Simulation summary

L10 PdNi by MEAM (force field) -> bulk modulus 188 GPa
Fe4Co2NiPd [Pmma] by PET-OMat-S (machine-learned potential) (remark: doubtful: it relaxed to a cell whose proportions differ from the given one's by over 8%) -> bulk modulus 172 GPa
SnGe7 [P-43m] by PBE -> bulk modulus 54 GPa
hexagonal Nb5TaN6 [P-6] by MACE-MPA-0 (machine-learned potential) -> bulk modulus 329 GPa
rhombohedral GaScO3 [R32] by MACE-MPA-0 (machine-learned potential) -> bulk modulus 177 GPa
tetragonal ordered ZrSn0.5Ge0.5O4 [I-42m] by MACE-MPA-0+D3(BJ) (machine-learned potential) -> bulk modulus 216 GPa
orthorhombic Pt4NiY [Cmmm] by PET-OMat-S (machine-learned potential) -> bulk modulus 176 GPa
3C-SiC [F-43m] by PBE -> bulk modulus 213 GPa; vs expt.: bulk modulus 224 GPa (β (cubic))